At the r2SCAN level, AlWO4 [C2/m] (temperature: 300) shows a lattice thermal conductivity in its best direction at 300 K by the Boltzmann equation in r2SCAN of 45.01 W/(m K), a mean lattice thermal conductivity with one isotope of each element at 300 K by the Boltzmann equation in r2SCAN of 33.09 W/(m K), a share of the heat-carrying phonons' scattering that is by four-phonon collisions at 300 K by the Boltzmann equation in r2SCAN of 2.5 %, a free path beyond which half of the heat is carried at 300 K by the Boltzmann equation in r2SCAN of 72.5 nm, a lattice thermal conductivity along a at 300 K by the Boltzmann equation in r2SCAN of 25.46 W/(m K) and a lattice thermal conductivity along b at 300 K by the Boltzmann equation in r2SCAN of 45.01 W/(m K). At the HSE06 level, YSi3O2 [P-3m1] shows a calculated least direct gap of 1.53 eV. According to HSE06, Cd2InSbTe2 [Pmn21] has a calculated least direct gap of 0.96 eV. According to r2SCAN, TaNb2VIr4Ge4 [I-42m] has a density of 11.70 g/cm³, an energy above competing phases of 8 meV/atom and a cohesive energy of 6.46 eV/atom.